Compound  Space group  Theory  Wavenumber ν̃ of the most intense IR line [1/cm]  Intensity of the strongest IR band [km/mol]  Total integrated IR intensity [km/mol]  Highest infrared-active longitudinal optical mode frequency [1/cm]
InNbTeO5(TeO3)  Pca2_1  r2SCAN meta-GGA  589  2071  14815  922
KMn(SeO4)2  P-1  r2SCAN and HSE06  749  2131  6878  975
NiCoFeO4  Imma  r2SCAN+U and HSE06  573  831  4269  742
Ca2Si5N8  Cc  r2SCAN meta-GGA  916  2569  17906  1135
CsNaTiO3  Cmcm  r2SCAN meta-GGA  317  1634  4040  847
TmBi2O4Cl  P4/mmm  r2SCAN meta-GGA  275  3943  6630  562
marcasite-type RuAs2  -  r2SCAN meta-GGA  203  751  1783  311
CaFe2Sb2(PO4)6  R-3  r2SCAN+U and HSE06  997  6859  32036  1300
Ca2LaVN4  Pmn2_1  r2SCAN meta-GGA  596  3169  10408  810
Ca2Mo3O8  P6_3mc  r2SCAN+U and HSE06  383  3841  12007  671
Zn3In2Te6  R3  r2SCAN+rVV10 and r2SCAN  169  414  1445  206
double perovskite Sr2NiTeO6  C2/m  r2SCAN+U and HSE06  648  932  6523  755
Ca3SnF2  Cmcm  r2SCAN meta-GGA  310  781  2888  407
La2Ag2O2SeS  P4mm  r2SCAN meta-GGA  293  2707  5623  531
BiMgO2F  P4mm  r2SCAN meta-GGA  403  1918  3143  617
BaCrF4  I4/mcm  r2SCAN+U and HSE06  468  414  1364  565